Computed values

tetragonal Pt4Ni3Sn (I4/mmm, #139), spins alternating (100) planes; optPBE-vdW; magnetic moment 0.00 μB per atom
hexagonal Sr6Ca6SnSi5 (P-6, #174), -0.75% biaxial strain in the (0001) plane; PBEsol; atomic volume 29.8 Å3/atom
rhombohedral Pt (R-3m, #166); PET-OMat-S (machine-learned potential); bulk modulus 246 GPa [expt.: Pt (Fm-3m): bulk modulus 278 GPa (compressibility)]
hexagonal AlB3N3As (P-6m2, #187); r2SCAN+rVV10; cell length a 3.153 Å; c-axis lattice parameter 13.59 Å; calculated density 2.503 g/cm3; nearest-neighbor distance averaged over all atoms 1.820 Å
orthorhombic ZrSeTe (I2_12_12_1, #24); HSE06; longest Se–X distance (X = first-shell neighbor) 2.529 Å
tetragonal Pt2CuGa (P4/mmm, #123); WC; calculated band gap 0.00 eV
rhombohedral HgBe4SSe4 (R3m, #160); PBEsol; enthalpy of formation -0.64 eV atom⁻¹
cubic LiCu3ZrTe4 (P-43m, #215), +3.6% shear strain between [001] and [110]; r²SCAN; median optical transition energy 4.165 eV; total energy per atom referenced to zero strain 1.785 meV per atom; shear stress component 0.629 GPa
BaLuAgS3 (Cmcm), +0.5% biaxial strain in the (001) plane; r²SCAN; electron effective mass m* 0.64 m₀
cubic TbTe (Fm-3m, #225), +2% biaxial strain in the (110) plane, other dimensions held; LDA (VWN); DOS near EF (about ±0.2 eV) 7.886 states/eV per atom; avg. Fermi velocity vF 0.435 10⁵ m/s; spin polarisation near the Fermi level -94.68 %; maximum local spin moment 5.582 μB
alpha-alane (AlH3), at 5 GPa; PBEsol; lowest zone-center optical phonon frequency (negative if imaginary) 285.8 cm^-1; average ε∞ 5.446; polarization-averaged long-wavelength refractive index 2.334; linear birefringence (e-ray index minus o-ray index) 0.015
monoclinic FeCo3Pt (P2_1/m, #11); PBEsol; atomic volume 11.7 Å3/atom